* W6Sc2KSi6N18 (space group C2/m): r²SCAN surface energy weighted by Wulff facet area fractions 0.31 J m⁻², percentage of total facet area from the dominant form in the equilibrium morphology 91 %
* FeNaKRbF6 (space group F-43m): r2SCAN+U surface energy weighted by Wulff facet area fractions 0.50 J m⁻², flatness of the crystal's equilibrium form 1, equilibrium crystal shape (ECS) elongation 1, equilibrium morphology sphericity 0.97, energy of formation of a 5 nm nanocrystal -2.914 eV/atom
* Mn3FeRh4PdHg3 (space group Pmm2): r²SCAN surface energy weighted by Wulff facet area fractions 0.74 J m⁻², percentage of total facet area from the dominant form in the equilibrium morphology 65 %, flatness of the crystal's equilibrium form 3.67, equilibrium crystal shape (ECS) elongation 1, equilibrium morphology sphericity 0.70, energy of formation of a 5 nm nanocrystal -0.138 eV/atom
* Zn15Ge (space group P-6m2), face: (0 0 1): r2SCAN+rVV10 surface energy weighted by Wulff facet area fractions 0.77 J m⁻², flatness of the crystal's equilibrium form 1.59, equilibrium crystal shape (ECS) elongation 1, equilibrium morphology sphericity 0.89, energy of formation of a 5 nm nanocrystal 0.148 eV/atom, A({0001})/A_total from the Wulff construction 33 %